Computed values

According to the study of doping limits (r2SCAN, against HSE06's band edges), MgGa2GeN4 in Pmn21 has a p-type dopability limit above the valence band edge of 1.59 eV and an n-type dopability limit below the conduction-band minimum (CBM) of 1.01 eV.
According to the study of doping limits (r2SCAN, against HSE06's band edges), ZnGa3ON3 in Pmn2_1 has a p-type dopability limit above the valence band edge of 1.87 eV and an n-type dopability limit below the conduction-band minimum (CBM) of -0.20 eV.
According to the study of doping limits (r2SCAN, against HSE06's band edges), TiSi2O6 in C2/c has a p-type dopability limit above the valence band edge of 1.35 eV and an n-type dopability limit below the conduction-band minimum (CBM) of -1.03 eV.
According to the study of doping limits (r2SCAN, against HSE06's band edges), Ba2ThO4 in Pbca has a p-type dopability limit above the valence band edge of 0.85 eV.
At the the study of doping limits (r2SCAN, against HSE06's band edges) level, chalcopyrite ZnSiP2 in I-42d shows a p-type dopability limit above the valence band edge of -0.08 eV, an n-type dopability limit below the conduction-band minimum (CBM) of -0.07 eV and a lower of the n-type and p-type doping limits of -0.08 eV.
At the the study of doping limits (r2SCAN, against HSE06's band edges) level, Zn3BeSe4 in I-42m shows a p-type dopability limit above the valence band edge of -0.46 eV and an n-type dopability limit below the conduction-band minimum (CBM) of 0.35 eV.
At the the study of doping limits (r2SCAN, against HSE06's band edges) level, SrAuO2 in C2/m shows a p-type dopability limit above the valence band edge of 0.10 eV.
According to the study of doping limits (r2SCAN, against HSE06's band edges), Ba2Sc2O5 in Ima2 has a p-type dopability limit above the valence band edge of 0.65 eV and an n-type dopability limit below the conduction-band minimum (CBM) of 0.57 eV.
At the the study of doping limits (r2SCAN+rVV10, against HSE06's band edges) level, KTlS3 in Cmc2_1 shows a p-type dopability limit above the valence band edge of -0.36 eV.
According to the study of doping limits (r2SCAN, against HSE06's band edges), SrHf4N6 in Cmcm has a p-type dopability limit above the valence band edge of 1.02 eV.
At the the study of doping limits (r2SCAN+rVV10, against HSE06's band edges) level, alpha-PtO2 in P-3m1 shows a p-type dopability limit above the valence band edge of -0.68 eV and an n-type dopability limit below the conduction-band minimum (CBM) of -0.34 eV.
At the the study of doping limits (r2SCAN, against HSE06's band edges) level, Ca2BiO2(AsO4) in Cmc2_1 shows a p-type dopability limit above the valence band edge of 0.75 eV and an n-type dopability limit below the conduction-band minimum (CBM) of 1.12 eV.
At the the study of doping limits (r2SCAN+rVV10, against HSE06's band edges) level, In2Te2Se in Cc shows a p-type dopability limit above the valence band edge of 0.25 eV.
At the the study of doping limits (r2SCAN, against HSE06's band edges) level, Cu2ZnSiTe2S2 in Fmm2 shows a p-type dopability limit above the valence band edge of -0.37 eV and an n-type dopability limit below the conduction-band minimum (CBM) of 0.84 eV.
According to the study of doping limits (r2SCAN+rVV10, against HSE06's band edges), Sc2GeTe4 in R-3m has a p-type dopability limit above the valence band edge of -0.06 eV and an n-type dopability limit below the conduction-band minimum (CBM) of 1.44 eV.
According to the study of doping limits (r2SCAN, against HSE06's band edges), MgZn4S5 in P3m1 has a p-type dopability limit above the valence band edge of -0.10 eV.
At the the study of doping limits (r2SCAN+rVV10, against HSE06's band edges) level, Ag2MgSnS4 in I-4 shows a p-type dopability limit above the valence band edge of 0.44 eV and an n-type dopability limit below the conduction-band minimum (CBM) of 0.535 eV.
At the the study of doping limits (r2SCAN, against HSE06's band edges) level, Ga2AlN3 in Cmc21 shows a p-type dopability limit above the valence band edge of 0.28 eV and an n-type dopability limit below the conduction-band minimum (CBM) of -0.67 eV.
According to the study of doping limits (r2SCAN+rVV10, against HSE06's band edges), K2C2O4 in Pbam has a p-type dopability limit above the valence band edge of 1.14 eV.
At the the study of doping limits (r2SCAN, against HSE06's band edges) level, Al2CTe in Pna21 shows a p-type dopability limit above the valence band edge of 0.33 eV and an n-type dopability limit below the conduction-band minimum (CBM) of -0.74 eV.
According to the study of doping limits (r2SCAN, against HSE06's band edges), Zn2HfO4 in P4122 has a p-type dopability limit above the valence band edge of 1.85 eV and an n-type dopability limit below the conduction-band minimum (CBM) of 0.72 eV.
At the the study of doping limits (r2SCAN, against HSE06's band edges) level, ordered PbZr0.5Ti0.5O3 in P4mm shows a p-type dopability limit above the valence band edge of 0.95 eV and an n-type dopability limit below the conduction-band minimum (CBM) of 0.91 eV.
At the the study of doping limits (r2SCAN, against HSE06's band edges) level, Ti2SnO6 in P4_2/mnm shows a p-type dopability limit above the valence band edge of 1.26 eV, an n-type dopability limit below the conduction-band minimum (CBM) of -0.03 eV and a lower of the n-type and p-type doping limits of -0.03 eV.
At the the study of doping limits (r2SCAN, against HSE06's band edges) level, InAlGeS in I2_12_12_1 shows a p-type dopability limit above the valence band edge of 0.18 eV.